Calculations on the reaction Ga(C2H5)3(g) → Ga(C2H5)2* + C2H5* (dissociative adsorption) at the two atoms of one dimer (bare Si and bare Si) on otherwise Cl-saturated Si(001)(2×1) (2.36 nm² cell) with r2SCAN+rVV10 yield a zero-point vibrational energy (ZPVE) correction to the reaction energy of the product relative to the separated reactants of 0.08 eV.

With r2SCAN+rVV10, we obtain for the reaction Cl* + H* → HCl(g) (recombinative desorption) at two neighbouring top atoms (Si-Cl and Ge-H) on otherwise hydrogen-covered silicon (111) surface (1.15 nm² cell) (remark: a state with two lone dangling bonds may have a lower, spin-polarized form) a change in zero-point energy on reaction to the separated products of -0.07 eV.